First-principles data

DFT (r2SCAN) run on InAl2N3 in Cmc21, +1.5% uniaxial strain along [001], other dimensions held finished: energy difference ΔE with respect to the unstrained lattice = 2.361 meV/atom, stress along the uniaxial loading direction (positive for tension) = 4.373 GPa
DFT (PBEsol) run on ordered Ga₀.₂Al₀.₈P in Cm, no. 8 finished: directionally averaged hole effective mass (harmonic mean) = 0.318 m_e
DFT (PBE) run on TaGe3 in Pm-3n finished: volume per atom = 17.4 Å^3/atom
DFT (PBEsol) run on CoZnOS in P3m1, no. 156, +2.4% biaxial strain in the (0001) plane finished: volume per atom = 15.1 Å^3/atom
DFT (PBE) run on Al3As2Sb in Imm2 finished: crystallographic density D_x = 3.807 g/cm3, average distance from each atom to its closest neighbor = 2.515 Å, a-axis lattice constant = 4.173 Å, cell parameter along the b axis = 12.51 Å, unit-cell parameter c = 5.892 Å, average distance from the Al site to its 4 nearest neighbors = 2.556 Å
PBE+U run on VMn₆SbO₁₂ in C2/m, no. 12 finished: formation energy = -1.94 eV atom⁻¹
PET-OMat-S (machine-learned potential) run on ordered Mg₀.₅Hg₀.₅Se₀.₅Te₀.₅ in Pmm2, no. 25 finished: modulus of rigidity (Hill average) = 13.68 GPa, Young's modulus (Voigt–Reuss–Hill average) = 36.64 GPa, ν_VRH = 0.339, longitudinal sound velocity v_l (polycrystalline) = 3.173 km s⁻¹, v_t (polycrystal) = 1.566 km s⁻¹, Θ_D (elastic) = 164.7 K
DFT (PBEsol) run on rutile titanium dioxide in P4₂/mnm, no. 136, +1.5% shear strain between [100] and [001] finished: average distance from each atom to its closest neighbor = 1.940 Å, shortest Ti nearest-neighbour distance = 1.940 Å, distance from titanium to the furthest atom in its first coordination sphere = 1.978 Å
SCAN run on PdAu in R-3m, +1% biaxial strain in the (0001) plane finished: average DOS within approximately ±0.2 eV of the Fermi level = 0.612 states/eV per atom, avg. Fermi velocity v_F = 5.224 10⁵ m/s
DFT (PBEsol) run on SrCaRu2O6 in I-42m finished: volume per atom = 11.5 Å^3/atom
PW91 run on LiAg in Pm-3m, no. 221, on the lattice of LiIn (remark: doubtful) finished: avg. Fermi velocity v_F = 9.130 10⁵ m/s
SevenNet-0 (machine-learned potential) run on ordered W₀.₅Mo₀.₅N in Pmm2, no. 25, +1.5% uniaxial strain along [100] finished: energy difference ΔE with respect to the unstrained lattice = 1.968 meV/atom, stress along the uniaxial loading direction (positive for tension) = 3.847 GPa